Computed values

With r²SCAN on HSE06 geometries, we obtain for yttrium incorporated on the hafnium sublattice paired with zirconium incorporated on the hafnium sublattice (YHf–ZrHf) in o-HfO2 (#29) (charge +1, spin 1, about C1 symmetry, nucleus: Y with 7 O at 2.14 to 2.42 Å, part of the defect, 4.63 Å from the atom with the most spin) (remark: the electron may be partly the host's own; the isotropic part lacks core polarization) an isotropic HFCC of ⁸⁹Y of -0.84 MHz and an anisotropic ⁸⁹Y hyperfine parameter b (A∥ = a + 2b) of -0.69 MHz.